Simulation summary

- monoclinic ZrO₂ (P2₁/c), C–Ga defect pair (C_O–Ga_Zr), charge 0, spin 1/2, on the O site with 3 Zr at a mean 2.09 Å, about C1 symmetry, nucleus: Zr with 7 O at 2.05 to 2.30 Å and 1 C at 2.76 Å, 2.76 Å from the atom with the most spin: HSE06 (remark: this charge is never the stable one) quadrupole interaction constant eQV_zz/h for zirconium-91 -28.0 MHz, asymmetry parameter η 0.45, net spin within the atom's Voronoi cell 0.041 electrons, l = 0 projected spin population in the atom's PAW sphere 0.001 electrons, atomic d spin population ρd (PAW sphere) 0.024 electrons, atomic f spin population ρf (PAW sphere) 0.001 electrons